Computed values

## Pd1 Si2 [Fm3̄m]
DFT (r2SCAN) results
current spin polarization P (majority minus minority): 0.00 %
minimum plasma frequency over all directions: 5.98 eV
largest principal value of the plasma frequency tensor: 5.98 eV
ρ × λ: 13.0 10⁻¹⁶ Ω m²
minimum ρλ over the transport axes: 13.0 10⁻¹⁶ Ω m²
resistivity scaling figure of merit ρ0 × λ (worst axis): 13.0 10⁻¹⁶ Ω m²

## L12 TiPt₃ [Pm3̄m]
DFT (r2SCAN) results
current spin polarization P (majority minus minority): 0.00 %
minimum plasma frequency over all directions: 2.52 eV
largest principal value of the plasma frequency tensor: 2.52 eV
ρ × λ: 36.6 10⁻¹⁶ Ω m²
minimum ρλ over the transport axes: 36.6 10⁻¹⁶ Ω m²
resistivity scaling figure of merit ρ0 × λ (worst axis): 36.6 10⁻¹⁶ Ω m²